Computed values

| formula | system | functional | remark | forward barrier [eV] | reverse barrier [eV] | reaction energy (final less initial state) [eV] |
|---|---|---|---|---|---|---|
| Si_3≡C• defect near the interface of SiO2 on the polar faces of 4H-SiC | 0.8 Å into the 4H-SiC from interface 2, the C face, (000-1), of 4H-SiC against SiO2, total charge 0, reaction: C-H + H′2 → C-H′ + HH′ | r2SCAN+rVV10 | one path at one site in one model; the same calculation in HSE06 missed its lab check | 3.35 | 3.30 | 0.05 |